Computed values

With hybrid DFT (HSE06), we obtain for Ti2MgZnGa2 (space group P-6m2) (1 + 1 superlattice) a bulk modulus B of 102 GPa.
With HLE17, we obtain for MgZrCo2Ni2 (space group Imm2, no. 44) (1 + 1 superlattice) an electronic density of states near the Fermi level (within about 0.4 eV) of 0.753 states/eV per atom, a spin polarisation near the Fermi level of -45.09 % and a maximum spin magnetic moment on a single atom of 1.253 μB.
With hybrid DFT (HSE06), we obtain for LaZrScSi (space group Amm2, no. 38) (1 + 1 superlattice) an electronic density of states near the Fermi level (within about 0.4 eV) of 0.892 states/eV per atom.
Calculations on Co4NiPt (space group Pmn21, no. 31) (2 + 2 superlattice) with DFT-PBEsol yield a density ρ of 12.03 g/cc, an avg. NN distance r_NN of 2.440 Å, a cell length a of 3.553 Å, a b-axis length of 5.040 Å, a lattice parameter c of 7.545 Å and an average distance between Pt and its 12 nearest neighbours of 2.541 Å.
Calculations on CaLaCuSe3 (space group P21/m, no. 11) with LAK (remark: doubtful: it includes the strain energy of another functional's geometry) yield a formation energy of -1.68 eV/atom.
With DFT (r2SCAN), we obtain for Cu2SnBi (space group P-6m2, no. 187) a formation energy of 0.09 eV/atom.
Calculations on BaAg2Ge2 (space group I4/mmm, no. 139) with DFT (r2SCAN) yield a formation energy of -0.36 eV/atom.
Calculations on ZrV2C (space group Cmcm, no. 63) with SevenNet-0 (machine-learned potential) (remark: doubtful: it relaxed to a cell whose proportions differ from the given one's by over 8%) yield a formation energy of -0.33 eV/atom.
Calculations on Ca2Al2Ga2SnGe (space group Cmm2) (2 + 2 superlattice) with DFT-PBEsol yield an electronic density of states near the Fermi level (within about 0.4 eV) of 0.420 states/eV per atom.
Calculations on TaNi3Al2 (space group P4/mmm, no. 123) with DFT-PBEsol yield a formation energy of -0.52 eV/atom.
With BEEF-vdW, we obtain for MnCo3Al2Ga2 (space group P4mm, no. 99) (2 + 2 superlattice) a formation energy of -0.38 eV/atom.
Calculations on Pb3SeSI2 (space group P2/m, no. 10) (2 + 2 superlattice) with DFT (r2SCAN) yield an effective mass of electrons of 0.41 mₑ.
Calculations on ordered Zr0.5Ti0.5S2 (space group P2/m, no. 10) with rev-vdW-DF2 yield a formation energy of -1.57 eV/atom.
With DFT (r2SCAN), we obtain for Sr2Mg2BiSb (space group P4/nmm) (2 + 2 superlattice) an atomic volume of 30.5 Å^3/atom.
With DFT (LDA), we obtain for AlSe (space group Fm-3m, no. 225) an atomic volume of 19.4 Å^3/atom.
With hybrid DFT (HSE06), we obtain for Cs2NiRhS4 (space group P2/m, no. 10) (3 + 3 superlattice) a formation energy of -0.74 eV/atom.
Calculations on CoPdNi6Ge4 (space group P4mm, no. 99) (2 + 2 superlattice) with PET-OMat-S (machine-learned potential) yield a formation energy of -0.27 eV/atom.
Calculations on ordered Ta0.5Nb0.5Cr2 (space group F-43m, no. 216) with OFR2 yield a formation energy of -0.05 eV/atom.
With HSE06+D3, we obtain for a two-dimensional crystal of Te2As2S a calculated direct band gap of 1.457 eV.
Calculations on CsTmO2 (space group R-3m) with SevenNet-0 (machine-learned potential) yield a formation energy of -2.70 eV/atom.
Calculations on a sheet of VSe2H with HISS yield a calculated electronic band gap of 2.48 eV.
Calculations on Sr2FeCuO4 (space group Amm2, no. 38) (1 + 1 superlattice) with DFT (r2SCAN) yield an average distance between Fe and its 4 nearest neighbours of 1.933 Å.
With DFT-PBEsol, we obtain for Ir2Co3Ni3 (space group Pmn21) (2 + 2 superlattice) a total magnetic moment per atom of 0.95 μB/atom.
With hybrid DFT (HSE06), we obtain for Ba2ScBiN6 (space group P4/mmm, no. 123) (2 + 2 superlattice) an electronic density of states near the Fermi level (within about 0.4 eV) of 0.786 states/eV per atom.